Simulation summary

According to r2SCAN shifted to the HSE06 gap, K2Tl3NpO6 (C2/m) has a n∞ of 2.18, an optical permittivity ε_opt of 4.75, a refractive index at a wavelength of 589 nm of 2.29, a Δn(λ → ∞) of 0.069, a double refraction for 589 nm light of 0.074 and a direct-transition absorption onset at α = 1 × 10⁴ cm⁻¹ of 3.14 eV.